Calculated properties

r2SCAN gives KLuSe₂ in R-3m a net magnetic moment μ of 0.00 μB/atom.

AFQMC on the volume (against r2SCAN) predicts that CsIBr in I4/mmm has an auxiliary-field quantum Monte Carlo correction to the volume of -4.3 %.

r2SCAN predicts that WFe₄NiAl₄ in R-3m has a volume of 11.9 Å3/atom.

PBE+U gives GaCrVO4 in Imma a density ρ of 5.22 g/cm^3.

r2SCAN gives Li₂V₇O₉ in C2/m a volume of 9.2 Å3/atom.

r2SCAN gives Cu2MnFeS4 in I-42m a volume of 18.6 Å3/atom.

PBE predicts that Ba2OI2 in Ibam has a ΔEf of -2.23 eV per atom.

r2SCAN gives KLiWO₄ in P6₃ a volume of 17.4 Å3/atom.